crystal & system & functional & remark & log10 of the unblocked reaction probability per gas-surface encounter at 300 °C (no blocking by the layer) \\
\hline
reaction Ru(PhEt)(chd)* → Ru(PhEt)* + chd* on Ru(10-15) precovered with 5.9 O per nm² & 1.69 nm² cell, PhEt: ethylbenzene, chd: 1,3-cyclohexadiene & harmonic transition-state theory on rev-vdW-DF2 & this method missed its lab check on clean surfaces' barriers; the barrier may be far too high, as the path may not begin at the reactant's lowest pose; the layer rearranges into a higher form than its reference, and a lower one may exist; the search may have missed a lower arrangement of the layer; only an estimate, as no saddle converged; may be too fast, as any rise to the separated fragments isn't counted & 0.0 \\
the reaction HCOOH* → HCO* + OH* on Mo(110) precovered with 2.3 acac per nm² & 1.75 nm² cell, acac: acetylacetonate & harmonic transition-state theory on optB88-vdW//rev-vdW-DF2 & the same calculation in rev-vdW-DF2 missed its lab check on clean surfaces' barriers; the layer has a lower arrangement that the search missed; any barrier to entering the layer is left out & 0.0 \\